{"formula": "Tl4SrU3O12", "sg": "Im-3m", "xc": "DFT (r2SCAN)", "conduction-band density-of-states effective mass [mₑ]": 7.6, "CB effective density of states at 300 K [cm^-3]": 5.3e+20, "ΔE to next CB [eV]": 0.00, "hole effective mass [mₑ]": 1.1, "effective hole mass for density of states calculations [mₑ]": 2.3, "valence-band effective DOS at 300 K [cm^-3]": 8.8e+19}
{"formula": "K3Bi", "sg": "P63cm", "xc": "r2SCAN+rVV10", "conduction-band density-of-states effective mass [mₑ]": 0.11, "CB effective density of states at 300 K [cm^-3]": 9.2e+17, "ΔE to next CB [eV]": 1.39, "hole effective mass [mₑ]": 7.1, "effective hole mass for density of states calculations [mₑ]": 25, "valence-band effective DOS at 300 K [cm^-3]": 3.1e+21}